At the PBEsol level, Ti₆MoWCo₄ in No. 139 shows a density of electronic states g(E) within roughly 0.4 eV on either side of the Fermi level of 0.937 states/eV per atom.